DFT results

DFT-LDA gives gadolinium-doped ZrO$_2$ in the polar Pca2_1 phase, Gd on 6.25% of cation sites with compensating V_O on 1.56% of O sites ((001) film at +3% biaxial strain, one quasi-random Zr30Gd2O63 cell, uniform polarization reversal with oxygen crossing the cation planes, through Pbcm) (remark: the same calculation in r2SCAN+rVV10 missed its lab check; real films switch at far lower fields) an intrinsic E$_c$ from the steepest slope of the path (forward) of 14.4 MV/cm and a backward intrinsic coercive field (maximum-slope estimate from the switching path) of 13.1 MV/cm. rev-vdW-DF2 with spin-orbit coupling gives a 5-layer stack of BN in Ab Ca Bc Cb Ba stacking (sites lettered from the bottom, anions in capitals) (remark: not checked against measurements) a vacuum-aligned CBM at M (top-side vacuum reference) of -1.733 eV, a contribution of layer 1 from the bottom to the conduction band minimum of 33 %, a contribution of layer 2 from the bottom to the conduction band minimum of 35 %, a contribution of layer 3 from the bottom to the conduction band minimum of 23 %, a contribution of layer 4 from the bottom to the conduction band minimum of 8 % and a contribution of layer 5 from the bottom to the conduction band minimum of 1 %.